transition-state theory with Eckart tunneling on ωB97M-V//ωB97X-D3(BJ) run on bimolecular oxidative-addition reaction between Pt(CH3)2(CO)(g) and CH3CH2I(g) producing Pt(C2H5)(CH3)2I(CO)(g) (remark: this method missed its lab check on rates; may be far slower at low pressure; backside and radical paths weren't searched) finished: base-10 logarithm of the high-pressure-limit probability of reaction per collision at 100 °C = -11.3, base-10 logarithm of the high-pressure-limit probability of reaction per collision at 200 °C = -10.2, base-10 logarithm of the high-pressure-limit probability of reaction per collision at 300 °C = -9.5, base-10 logarithm of the high-pressure-limit probability of reaction per collision at 400 °C = -8.9
transition-state theory with Eckart tunneling on ωB97M-V//ωB97X-D3(BJ) run on the gas-phase protolysis Rh(EtCp)(cod) + HCl → Rh(cod)Cl + EtCpH, EtCpH: 1-ethylcyclopentadiene, cod: 1,5-cyclooctadiene (remark: this method missed its lab check on rates) finished: base-10 logarithm of the high-pressure-limit probability of reaction per collision at 100 °C = -14.7, base-10 logarithm of the high-pressure-limit probability of reaction per collision at 200 °C = -12.5, base-10 logarithm of the high-pressure-limit probability of reaction per collision at 300 °C = -11.1, base-10 logarithm of the high-pressure-limit probability of reaction per collision at 400 °C = -10.0
transition-state theory with Eckart tunneling on ωB97M-V//ωB97X-D3(BJ) run on homogeneous gas-phase protolytic reaction between Ir(OH)3F3 and H2O producing Ir(OH)4F2 and HF (remark: this method missed its lab check on rates; strong spin-orbit coupling is left out) finished: base-10 logarithm of the high-pressure-limit probability of reaction per collision at 100 °C = -22.9, base-10 logarithm of the high-pressure-limit probability of reaction per collision at 200 °C = -18.9, base-10 logarithm of the high-pressure-limit probability of reaction per collision at 300 °C = -16.3, base-10 logarithm of the high-pressure-limit probability of reaction per collision at 400 °C = -14.4
transition-state theory with Eckart tunneling on ωB97M-V//ωB97X-D3(BJ) run on the gas-phase protolysis W(OH)2Br3 + H2O → W(OH)3Br2 + HBr (remark: this method missed its lab check on rates; strong spin-orbit coupling is left out) finished: base-10 logarithm of the high-pressure-limit probability of reaction per collision at 100 °C = -6.3, base-10 logarithm of the high-pressure-limit probability of reaction per collision at 200 °C = -6.0, base-10 logarithm of the high-pressure-limit probability of reaction per collision at 300 °C = -5.7, base-10 logarithm of the high-pressure-limit probability of reaction per collision at 400 °C = -5.5
transition-state theory with Eckart tunneling on ωB97M-V//ωB97X-D3(BJ) run on SnCl2(g) + CH3C(O)OH(g) → Sn(CH3C(O)O)Cl(g) + HCl(g) (remark: this method missed its lab check on rates) finished: base-10 logarithm of the high-pressure-limit probability of reaction per collision at 100 °C = -5.1, base-10 logarithm of the high-pressure-limit probability of reaction per collision at 200 °C = -5.2, base-10 logarithm of the high-pressure-limit probability of reaction per collision at 300 °C = -5.2, base-10 logarithm of the high-pressure-limit probability of reaction per collision at 400 °C = -5.2
transition-state theory with Eckart tunneling on ωB97M-V//ωB97X-D3(BJ) run on formation of RhH(Me-amd)F(CO) from Rh(Me-amd)(CO) and HF by gas-phase oxidative addition, Me-amd: N,N'-dimethylacetamidinate (remark: this method missed its lab check on rates; may be far slower at low pressure) finished: base-10 logarithm of the high-pressure-limit probability of reaction per collision at 100 °C = -5.9, base-10 logarithm of the high-pressure-limit probability of reaction per collision at 200 °C = -5.5, base-10 logarithm of the high-pressure-limit probability of reaction per collision at 300 °C = -5.3, base-10 logarithm of the high-pressure-limit probability of reaction per collision at 400 °C = -5.1
transition-state theory with Eckart tunneling on ωB97M-V//ωB97X-D3(BJ) run on homogeneous gas-phase protolytic reaction between TaH2F3 and H2 producing TaH3F2 and HF (remark: this method missed its lab check on rates) finished: base-10 logarithm of the high-pressure-limit probability of reaction per collision at 100 °C = -22.9, base-10 logarithm of the high-pressure-limit probability of reaction per collision at 200 °C = -18.8, base-10 logarithm of the high-pressure-limit probability of reaction per collision at 300 °C = -16.1, base-10 logarithm of the high-pressure-limit probability of reaction per collision at 400 °C = -14.2
transition-state theory with Eckart tunneling on ωB97M-V//ωB97X-D3(BJ) run on gas-phase protolysis Ru(CH2CHCH2)2(cod) + HCl → Ru(CH2CHCH2)(cod)Cl + CH3CHCH2, cod: 1,5-cyclooctadiene (remark: this method missed its lab check on rates) finished: base-10 logarithm of the high-pressure-limit probability of reaction per collision at 100 °C = -12.9, base-10 logarithm of the high-pressure-limit probability of reaction per collision at 200 °C = -10.9, base-10 logarithm of the high-pressure-limit probability of reaction per collision at 300 °C = -9.7, base-10 logarithm of the high-pressure-limit probability of reaction per collision at 400 °C = -8.8
transition-state theory with Eckart tunneling on ωB97M-V//ωB97X-D3(BJ) run on gas-phase addition pathway from MoO2Cl2 + GeH4 to Mo(GeH3O)(OH)Cl2 (remark: not checked against measurements; needs a change of spin, so may be far slower; may be far slower at low pressure; a path in another spin may be far faster) finished: log10 of the per-collision reaction probability for the singlet pathway at 100 °C in the high-pressure limit = -29.0, log10 of the per-collision reaction probability for the singlet pathway at 200 °C in the high-pressure limit = -23.7, log10 of the per-collision reaction probability for the singlet pathway at 300 °C in the high-pressure limit = -20.3, log10 of the per-collision reaction probability for the singlet pathway at 400 °C in the high-pressure limit = -17.9
transition-state theory with Eckart tunneling on ωB97M-V//ωB97X-D3(BJ) run on ligand redistribution B(CH3)3(g) + SiCl(CH3)3(g) → BCl(CH3)2(g) + Si(CH3)4(g) (remark: not checked against measurements) finished: base-10 logarithm of the high-pressure-limit probability of reaction per collision at 100 °C = -32.1, base-10 logarithm of the high-pressure-limit probability of reaction per collision at 200 °C = -26.6, base-10 logarithm of the high-pressure-limit probability of reaction per collision at 300 °C = -23.1, base-10 logarithm of the high-pressure-limit probability of reaction per collision at 400 °C = -20.5
transition-state theory with Eckart tunneling on ωB97M-V//ωB97X-D3(BJ) run on the gas-phase protolysis WCl6 + CH3C(O)OH → W(CH3C(O)O)Cl5 + HCl (remark: this method missed its lab check on rates; part of the path wasn't followed, so the barrier may be higher) finished: base-10 logarithm of the high-pressure-limit probability of reaction per collision at 100 °C = -15.3, base-10 logarithm of the high-pressure-limit probability of reaction per collision at 200 °C = -13.2, base-10 logarithm of the high-pressure-limit probability of reaction per collision at 300 °C = -11.8, base-10 logarithm of the high-pressure-limit probability of reaction per collision at 400 °C = -10.8
transition-state theory with Eckart tunneling on ωB97M-V//ωB97X-D3(BJ) run on the gas-phase protolysis TiI4 + CH3SH → Ti(CH3S)I3 + HI (remark: this method missed its lab check on rates) finished: base-10 logarithm of the high-pressure-limit probability of reaction per collision at 100 °C = -15.3, base-10 logarithm of the high-pressure-limit probability of reaction per collision at 200 °C = -13.0, base-10 logarithm of the high-pressure-limit probability of reaction per collision at 300 °C = -11.4, base-10 logarithm of the high-pressure-limit probability of reaction per collision at 400 °C = -10.3
transition-state theory with Eckart tunneling on ωB97M-V//ωB97X-D3(BJ) run on gas-phase protolysis Hf(N(CH3)2)4 + CH3CH(CH3)OH → Hf(CH3CH(CH3)O)(N(CH3)2)3 + HN(CH3)2 (remark: this method missed its lab check on rates; overstated, as the saddle lies below the reactants) finished: base-10 logarithm of the high-pressure-limit probability of reaction per collision at 100 °C = -0.6, base-10 logarithm of the high-pressure-limit probability of reaction per collision at 200 °C = -1.9, base-10 logarithm of the high-pressure-limit probability of reaction per collision at 300 °C = -2.8, base-10 logarithm of the high-pressure-limit probability of reaction per collision at 400 °C = -3.4
transition-state theory with Eckart tunneling on ωB97M-V//ωB97X-D3(BJ) run on homogeneous gas-phase protolytic reaction between WOCl4 and HBr producing WOBrCl3 and HCl (remark: this method missed its lab check on rates) finished: base-10 logarithm of the high-pressure-limit probability of reaction per collision at 100 °C = -10.2, base-10 logarithm of the high-pressure-limit probability of reaction per collision at 200 °C = -8.9, base-10 logarithm of the high-pressure-limit probability of reaction per collision at 300 °C = -8.0, base-10 logarithm of the high-pressure-limit probability of reaction per collision at 400 °C = -7.4
transition-state theory with Eckart tunneling on ωB97M-V//ωB97X-D3(BJ) run on ligand redistribution Pt(CH3)Cl(CO)2(g) + Al(CH3)3(g) → Pt(CH3)2(CO)2(g) + Al(CH3)2Cl(g) (remark: not checked against measurements; overstated, as the saddle lies below the reactants) finished: base-10 logarithm of the high-pressure-limit probability of reaction per collision at 100 °C = -4.0, base-10 logarithm of the high-pressure-limit probability of reaction per collision at 200 °C = -4.5, base-10 logarithm of the high-pressure-limit probability of reaction per collision at 300 °C = -4.8, base-10 logarithm of the high-pressure-limit probability of reaction per collision at 400 °C = -4.9
transition-state theory with Eckart tunneling on ωB97M-V//ωB97X-D3(BJ) run on gas-phase protolysis Rh(Me-amd)(CO)2 + CH3SH → Rh(CH3S)(CO)2 + HMe-amd, HMe-amd: N,N'-dimethylacetamidine, Me-amd: N,N'-dimethylacetamidinate (remark: this method missed its lab check on rates) finished: base-10 logarithm of the high-pressure-limit probability of reaction per collision at 100 °C = -8.5, base-10 logarithm of the high-pressure-limit probability of reaction per collision at 200 °C = -7.9, base-10 logarithm of the high-pressure-limit probability of reaction per collision at 300 °C = -7.5, base-10 logarithm of the high-pressure-limit probability of reaction per collision at 400 °C = -7.2
transition-state theory with Eckart tunneling on ωB97M-V//ωB97X-D3(BJ) run on gas-phase abstraction pathway from Ga(CH3)3 + O to Ga(CH2)(CH3)2 + OH (remark: in ωB97M-V at 300 °C it's limited by collisions, so only an upper bound; overstated, as the saddle lies below the reactants; the pair may be trapped as a complex) finished: base-10 logarithm of the high-pressure-limit probability of reaction per collision at 100 °C = 0.0, base-10 logarithm of the high-pressure-limit probability of reaction per collision at 200 °C = 0.0, base-10 logarithm of the high-pressure-limit probability of reaction per collision at 300 °C = 0.0, base-10 logarithm of the high-pressure-limit probability of reaction per collision at 400 °C = 0.0
transition-state theory with Eckart tunneling on ωB97M-V//ωB97X-D3(BJ) run on the gas-phase protolysis GaH(CH3)2 + H2 → GaH2(CH3) + CH4 (remark: this method missed its lab check on rates) finished: base-10 logarithm of the high-pressure-limit probability of reaction per collision at 100 °C = -21.6, base-10 logarithm of the high-pressure-limit probability of reaction per collision at 200 °C = -17.9, base-10 logarithm of the high-pressure-limit probability of reaction per collision at 300 °C = -15.4, base-10 logarithm of the high-pressure-limit probability of reaction per collision at 400 °C = -13.6
transition-state theory with Eckart tunneling on ωB97M-V//ωB97X-D3(BJ) run on gas-phase reaction (EtCp)Rh(CO)₂ + HCOOH → Rh(HCOO)(CO)2 + EtCpH, EtCpH: 1-ethylcyclopentadiene (remark: this method missed its lab check on rates; part of the path wasn't followed, so the barrier may be higher) finished: base-10 logarithm of the high-pressure-limit probability of reaction per collision at 100 °C = -18.8, base-10 logarithm of the high-pressure-limit probability of reaction per collision at 200 °C = -16.2, base-10 logarithm of the high-pressure-limit probability of reaction per collision at 300 °C = -14.4, base-10 logarithm of the high-pressure-limit probability of reaction per collision at 400 °C = -13.1
transition-state theory with Eckart tunneling on ωB97M-V//ωB97X-D3(BJ) (ωB97X-V for some structures) run on ligand redistribution WOF4(g) + SiH2Cl2(g) → WH(O)F3(g) + SiHCl2F(g) (remark: not checked against measurements) finished: base-10 logarithm of the high-pressure-limit probability of reaction per collision at 100 °C = -15.8, base-10 logarithm of the high-pressure-limit probability of reaction per collision at 200 °C = -13.6, base-10 logarithm of the high-pressure-limit probability of reaction per collision at 300 °C = -12.2, base-10 logarithm of the high-pressure-limit probability of reaction per collision at 400 °C = -11.2
transition-state theory with Eckart tunneling on ωB97M-V//ωB97X-D3(BJ) run on the gas-phase protolysis Cu(hfac)(vtms) + HI → Cu(vtms)I + Hhfac, Hhfac: hexafluoroacetylacetone (enol), hfac: hexafluoroacetylacetonate, vtms: vinyltrimethylsilane, SiC5H12 (remark: this method missed its lab check on rates) finished: base-10 logarithm of the high-pressure-limit probability of reaction per collision at 100 °C = -5.8, base-10 logarithm of the high-pressure-limit probability of reaction per collision at 200 °C = -5.6, base-10 logarithm of the high-pressure-limit probability of reaction per collision at 300 °C = -5.4, base-10 logarithm of the high-pressure-limit probability of reaction per collision at 400 °C = -5.3
transition-state theory with Eckart tunneling on ωB97M-V//ωB97X-D3(BJ) run on Ir(acac)(CO)2(g) + HBr(g) → IrBr(CO)2(g) + Hacac(g), Hacac: acetylacetone (enol), acac: acetylacetonate (remark: this method missed its lab check on rates) finished: base-10 logarithm of the high-pressure-limit probability of reaction per collision at 100 °C = -12.3, base-10 logarithm of the high-pressure-limit probability of reaction per collision at 200 °C = -10.6, base-10 logarithm of the high-pressure-limit probability of reaction per collision at 300 °C = -9.5, base-10 logarithm of the high-pressure-limit probability of reaction per collision at 400 °C = -8.7
transition-state theory with Eckart tunneling on ωB97M-V//ωB97X-D3(BJ) run on gas-phase abstraction reaction between Rh(Me-amd)(CO)2 and NH2 producing Rh(CH3NC(CH3)NCH2)(CO)2 plus NH3, Me-amd: N,N'-dimethylacetamidinate (remark: not checked against measurements; overstated, as the saddle lies below the reactants) finished: base-10 logarithm of the high-pressure-limit probability of reaction per collision at 100 °C = -4.3, base-10 logarithm of the high-pressure-limit probability of reaction per collision at 200 °C = -4.5, base-10 logarithm of the high-pressure-limit probability of reaction per collision at 300 °C = -4.6, base-10 logarithm of the high-pressure-limit probability of reaction per collision at 400 °C = -4.6
transition-state theory with Eckart tunneling on ωB97M-V//ωB97X-D3(BJ) run on protolysis AlH(CH3)2 + CH3CH(CH3)OH → AlH(CH3CH(CH3)O)(CH3) + CH4 (gas phase) (remark: this method missed its lab check on rates; overstated, as the saddle lies below the reactants) finished: base-10 logarithm of the high-pressure-limit probability of reaction per collision at 100 °C = -3.2, base-10 logarithm of the high-pressure-limit probability of reaction per collision at 200 °C = -3.9, base-10 logarithm of the high-pressure-limit probability of reaction per collision at 300 °C = -4.3, base-10 logarithm of the high-pressure-limit probability of reaction per collision at 400 °C = -4.5